Calculated properties

Boltzmann transport with scattering in proportion to the density of states (r²SCAN's bands fitted to HSE06's, with spin-orbit coupling) predicts that Sr2TiGeO6 [Fm-3m, no. 225] (temperature: 600, bands: hse06, doping: 21) has an n-type Seebeck coefficient S (n = 10²¹ cm⁻³, T = 600 K, τ⁻¹ ∝ DOS) of -178 uV/K and a thermopower at 600 K for hole doping of 10²¹ cm⁻³ in the DOS scattering model of 177 uV/K.
DFT (r2SCAN) gives RbNa(BF4)2 [P-3, no. 147] an enthalpy of formation of -3.2 eV per atom.